DFT results

LDA + Kubo-Greenwood on PBEsol geometries gives a random distribution of N on the C sublattice of cubic TaC [#225] (C-site fraction 12%, overall site fraction 5.8/100, no phonons, direction-averaged) (remark: not checked against measurements) a ρ_res of 12.6 μΩ cm and a ρ_res/c (c = defect concentration) of 2.2 μΩ cm per % of sites.